[PET-OMAD-S (machine-learned potential)] matlockite-type PbFBr: bulk modulus = 43 GPa